{"formula": "gaseous Mg(NH2)(NEt2)", "case": "name: amido(diethylamido)magnesium", "xc": "ωB97M-V//ωB97X-D3(BJ)", "contribution of magnesium 3s atomic orbitals to the molecular orbital holding the excess electron in the relaxed anion [%]": 51, "contribution of nitrogen 2s atomic orbitals to the molecular orbital holding the excess electron in the relaxed anion [%]": 5, "contribution of nitrogen 2p atomic orbitals to the molecular orbital holding the excess electron in the relaxed anion [%]": 5, "fraction of the relaxed anion's excess-electron orbital outside the occupied free-atom shells [%]": 36, "RMS radius of the excess-electron orbital in the relaxed anion [angstrom]": 2.7}